Simulation summary

PET-MAD-S 1.6 (machine-learned potential) run on O4TiW [I41md, no. 109], +2.4% biaxial strain in the (001) plane, other dimensions held finished: E_strained − E_unstrained = 20.61 meV/atom, average in-plane normal stress (+ tensile, − compressive) = 11.95 GPa